Calculated properties

Crystal	Symmetry	Case	Functional	Remark	Result
LuPd5Al4	P4/mmm	-	DFT (PBEsol)	-	formation energy -0.89 eV atom⁻¹
NbTaCN	Cm, #8	-	DFT (PBEsol)	-	N(E) within ~0.4 eV of EF 0.329 states/eV per atom; relative energy E_rel (reference: C2/m ordering) -0.688 meV per atom
pyrite PtN₂	-	uniaxial strain ε = +0.5% along [001]	mTASK	-	average electron effective mass 0.49 mₑ
C₄H₅BrClN₃	P1̄, #2	-	rVV10	doubtful	average electron effective mass 4.08 mₑ
PdSe	R3̄m, #166	-	r2SCAN+rVV10	-	N(E) within ~0.2 eV of EF 0.532 states/eV per atom; mean Fermi velocity ⟨vF⟩ 6.699 10⁵ m/s; G_Hill 18.02 GPa; aggregate Young's modulus Y (VRH) 49.63 GPa; C11 111.5 GPa; C12 78.57 GPa
IrTi₂	Fd3̄m, #227	biaxial ε∥ = +2.4%, (111) plane	r2SCAN meta-GGA	-	calculated band-gap energy 0.00 eV
NaCs₂SbO₄	I4̄, #82	-	HSE06 hybrid DFT	-	lattice parameter a 6.441 angstrom; lattice constant c 8.538 angstrom; calculated density 4.449 g cm⁻³; nearest-neighbor distance averaged over all atoms 2.245 angstrom; minimum distance from O to its nearest neighbors 1.888 angstrom; distance from O to its farthest first-shell neighbor 1.888 angstrom
Al₄CuPd₃La₂	P4̄m2, #115	-	PET-OMAD-S (machine-learned potential)	-	bulk modulus K 94 GPa
Rb2SnSb2	Ibam	-	DFT-LDA	-	average volume per atom 40.4 Å3/atom
GaFeY	P4/nmm, #129	-	MACE-MPA-0 (machine-learned potential)	-	average volume per atom 19.1 Å3/atom
MoReVNbB₄	Amm2, #38	biaxial ε∥ = +0.5%, (100) plane	DFT (PBEsol)	-	N(E) within ~0.4 eV of EF 0.439 states/eV per atom; strain-induced change in total energy 0.954 meV per atom; direction-averaged in-plane stress σip (positive for tension) 3.036 GPa
CoPt₇	Fm3̄m, #225	-	HISS	doubtful	bulk modulus K 263 GPa
Ag₃Co₄Ir	P3m1, #156	-	PET-OMat-S (machine-learned potential)	-	formation energy 0.18 eV atom⁻¹
MoHfTi₂Se₈	Cm, #8	-	r2SCAN+rVV10	-	calculated band-gap energy 0.00 eV
Sn₄VS₄Se₆	P3m1, #156	-	DFT-LDA	-	total magnetic moment per atom 0.08 μ_B/atom
Ba3CaPb2O9	P-3m1	-	r2SCAN meta-GGA	-	average volume per atom 16.2 Å3/atom